Calculated properties

| formula | symmetry | case | functional | result |
|---|---|---|---|---|
| BaO6SrZr2 | No. 25 | - | GGA-PBEsol | lattice constant a 4.156 Å; lattice constant b 8.305 Å; lattice constant c 4.171 Å; density 5.806 g/cm³; mean distance to the nearest neighbour 2.212 Å; shortest distance from Sr to its first shell of neighbours 2.732 Å |
| CoPt2RuSi4 | No. 6 | - | GGA-PBEsol | density of states within about 0.2 eV of the Fermi level 0.276 states/eV per atom; spin polarisation near the Fermi level 8.44 %; largest spin moment on one atom 0.133 μB |
| ordered Zr0.75Hf0.25O2 | No. 25 | -1.5% strain applied along the [100] axis | GGA-PBEsol | mean electron effective mass 0.80 m_e |
| BiSb3Se3Te3 | No. 8 | - | PBE+D3(BJ) | lattice constant a 19.65 Å; lattice constant b 4.179 Å; lattice constant c 7.238 Å; density 6.723 g/cm³; mean distance to the nearest neighbour 2.887 Å; β of the conventional cell 97.09 ° |